DFT results

HSE06 run on Ga2In2P3As (space group Cc) finished: calculated band gap = 1.37 eV
PBEsol run on Nb4Mn3Fe (space group Pmmm), +1.6% biaxial strain in (010), no Poisson relaxation finished: average distance from each atom to its closest neighbor = 2.636 Å, shortest Mn nearest-neighbour distance = 2.636 Å, maximum distance from Mn to its first-shell neighbors = 2.667 Å